Si-N bond breaking by HF2⁻(aq) in SiBN modeled as a Si(OH)3-NHBH2 cluster (microsolvated by 3 extra waters, 1 mol/L etchant, associative route) was studied in ωB97M-V/SMD//B3LYP-D4 (remark: this method missed its lab check), where its electronic energy of the reactant complex relative to the separated reactants equals -58.2 kJ/mol, its electronic energy of the first transition state relative to the separated reactants (Si-F forms) equals -7.3 kJ/mol, its electronic energy of the first intermediate relative to the separated reactants (adduct) equals -38.6 kJ/mol, its electronic energy of the second transition state relative to the separated reactants (H transfer) equals -5.1 kJ/mol, its electronic energy of the second intermediate relative to the separated reactants (adduct) equals -13.2 kJ/mol and its electronic energy of the third transition state relative to the separated reactants (Si-N breaks) equals -9.1 kJ/mol.

Within RPBE, diffusion of the Co self-interstitial along the coincidence interface of B20 CoSi(001) with N-terminated TiN(111) (coincidence-site match of 6:15 surface cells, θ = 0°, TiN strain 1.5%, -2.4%) (remark: the same calculation in r2SCAN missed its lab check; an idealized interface; not relaxed in its magnetic state; the interface was relaxed in a higher electronic state) is found to have a segregation energy from the same defect in bulk CoSi (negative if bound) of -4.33 eV.

a shorted capacitor of tetragonal (P4mm) PbTiO3 (001) between Pt(001) electrodes (17 cation planes thick, ending in TiO2, fcc Pt strained to fit the film, abrupt single-domain model, with Zr in place of all the outermost cations at its top interface, polarized toward the top interface, planes counted from the interface that the polarization points away from) was studied in r2SCAN+rVV10 (remark: not checked against measurements), where its out-of-plane polar cation-anion offset in cation plane 7 equals 0.38 Å, its out-of-plane polar cation-anion offset in cation plane 8 equals 0.54 Å, its out-of-plane polar cation-anion offset in cation plane 9 equals 0.38 Å, its out-of-plane polar cation-anion offset in cation plane 10 equals 0.54 Å, its out-of-plane polar cation-anion offset in cation plane 11 equals 0.38 Å and its out-of-plane polar cation-anion offset in cation plane 12 equals 0.54 Å.

Within transition-state theory on r2SCAN-D4//PBE0-D3(BJ), the gas-phase reaction Mo(OiPr)5 → MoH(OiPr)4 + Me2CO (remark: not checked against measurements; the saddle lies below the separated products) is found to have a log10 of the high-pressure rate constant in s⁻¹ (200 °C) of -3.6, a log10 of the high-pressure rate constant in s⁻¹ (300 °C) of -0.6 and a log10 of the high-pressure rate constant in s⁻¹ (400 °C) of 1.4.

A C atom (in C2H5Zn; bonded to 2 H, C and Zn) of the adsorbed product of the step O-H* + ZnEt2 → O-ZnEt* + C2H6 on amorphous InGaZnO4 bearing 6.9 OH groups per square nanometer (coverage 0.86 × 10¹⁴ cm⁻²) was studied in HSE06 ΔSCF on r2SCAN+rVV10 geometries (remark: not checked against measurements; one small patch, and a learned potential made the glass; the surface is metastable, as it has a lower form; the product may have lower forms), where its core-level C 1s binding-energy shift (relative to C bonded to 2 H, C and Zn in gaseous ZnEt2) equals -0.78 eV.

Within HSE06 at r2SCAN's lattice, the Ge-C pair (Ge_Si–C_Si) in beta-Si3N4 (space group P63/m) (C1 geometry, q = +1) is found to have a mean distance from C to 3 N neighbours (for the defect's C) of 1.386 Å.

Within transition-state theory on HSE06-D3(BJ)//r2SCAN+rVV10 with a ωB97M-V cluster correction, the reaction SiH4(g) → SiH3* + H* (dissociative adsorption) at the two atoms of one dimer (bare Si and bare Si) on otherwise H-saturated Si(001)(2×1) (in-plane supercell area 2.36 nm²) (remark: r2SCAN+rVV10 missed its lab check on barriers) is found to have a log10 of the rate constant of crossing the barrier in s⁻¹ (from the adsorbed state, 800 °C) of 10.4.

A Ga atom (bonded to 3 N at 1.87 to 1.90 Å; 2.2 Å from the defect's centre; 1.3 Å into the Al0.25Ga0.75N from the interface at the Ga face (0001) of Al0.25Ga0.75N) at an O vacancy (charge +2; 0.8 Å into the amorphous Al2O3 from the interface at the Ga face (0001) of Al0.25Ga0.75N) in a stack of Al2O3 on Al0.25Ga0.75N(0001) was studied in PBEsol ΔSCF on HSE06 geometries (remark: atoms' shifts narrowly missed their lab check; one small model of the interface; the glass has partly ordered), where its core-level Ga 2p binding-energy shift (relative to the same atom without the defect) equals 1.48 eV, its initial-state part of the Ga 2p shift (relative to the same atom without the defect) equals 1.71 eV and its final-state (screening) part of the Ga 2p shift (relative to the same atom without the defect) equals -0.23 eV.